La₂RhSi₃ [P6/mmm], (202̄1) facet, terminated by RhSi₃ over 4 La by r²SCAN → outer atoms move out from slab middle (Si) -0.13 Å, outer atoms move out from slab middle (Rh) -0.76 Å
Ba₄In₂Te₂Se₅ [P4/mbm], N_Te, in the growth that favours it most by r2SCAN+rVV10 with HSE06 band edges → formation energy with Fermi level in mid gap 3.44 eV
Nd₁₀S₁₉ [P4₂/n] by r2SCAN with HSE06 band edges → p type limit above valence band -0.10 eV, n type limit below conduction band -0.22 eV
CoBO₃ [R-3c, #167], Sm dopant on a Co site, chemical potentials set by the host's decomposition products by r2SCAN with HSE06 band edges → formation energy with Fermi level in mid gap 3.55 eV
Ba5Si2N6 [P212121], Co on Si's site, site 4a at 0.19 0.63 0.81, in equilibrium with the phases into which the crystal would decompose by r2SCAN with HSE06 band edges (remark: further charges may be stable) → formation energy with Fermi level in mid gap 1.10 eV
Nb3B4 [Immm], dilute Mn solute by r²SCAN (remark: it replaces Nb) → heat of solution at saturation 0.54 eV, change of volume -3.2 Å³ per solute atom, solute moment 3.1 μB
BaSn(PO4)2 [C2/m], N on O's site, site 8j at 0.02 0.26 0.31, in the growth that favours it most by r2SCAN with HSE06 band edges → formation energy with Fermi level in mid gap 2.38 eV
LuCuO₂ [R3̄m], (112̄0) facet, terminated by LuCuO₂ over LuCuO₂ by r²SCAN → filled surface states above valence top 0.28 eV, empty surface states below conduction bottom 0.24 eV, tensile surface stress averaged over directions -0.1 N/m
Gd2ZrO5 [Cmcm], (001) surface, ending in Gd over O, from the bulk band edges by r²SCAN → ionization potential 4.1 eV
tin(II) oxide carbodiimide [Pccn], Nᵢ by r2SCAN with HSE06 band edges → transition level above valence band (-1/-3) 0.94 eV, transition level below conduction band (-1/-3) 1.06 eV
La₅O₂NS₄ [C2/m], F_O, site 4i at 0.5 0 0.09 by r2SCAN with HSE06 band edges (remark: further charges may be stable) → transition level below conduction band (+1/0) 0.04 eV
α-aluminium oxide, nearest-neighbor Zr_Al–F_O pair by PBE0 (remark: some electrons of F_O–Zr_Al(-3) may be the host's own) → transition level above valence band (-2/-3) 8.10 eV